DFT results

- K3TaSe3S (Cm): DFT (PBEsol) m_h* (harmonic average over directions) 1.345 mₑ, G_H 8.99 GPa, Hill Young's modulus E_H 23.25 GPa, Hill-averaged Poisson ratio 0.293, v_L (polycrystal) 2.877 km/s